First-principles data

RPBE gives a Ti-on-Ir substitution in IrAl in Pm$\bar{3}$m, #221 a μ_Ti of the defect atom (local, > 0 if aligned with the cell moment) of 1.33 μB.
DFT (PBEsol) predicts that Ti on a lattice site in Ag in Fm$\bar{3}$m, #225 (remark: it's magnetic in only some functionals) has a μ_Ti of the defect atom (local, > 0 if aligned with the cell moment) of 0.72 μB.
RPBE predicts that a Ti-on-Co substitution in CoSi in P2$_1$3, #198 (remark: it's magnetic in only some functionals) has a μ_Ti of the defect atom (local, > 0 if aligned with the cell moment) of 0.00 μB.